First-principles data

[LAK on r2SCAN geometries] melt-quenched amorphous InGaZnO4 (quench rate 3 K/ps), O atom (bonded to 1 In, 2 Ga and 1 Zn; 2.63 Å from the defect) at interstitial H (charge -1; as a hydroxyl; nearest metals Ga at 2.4 Å, Ga at 2.4 Å, In at 2.6 Å, In at 2.7 Å and In at 2.9 Å) (remark: such values missed their lab check; a learned potential made the glass; metals trap two of the electrons, and in HSE06 such forms are almost never as stable as charge +1): quadrupole coupling C_Q of ¹⁷O = -1.08 MHz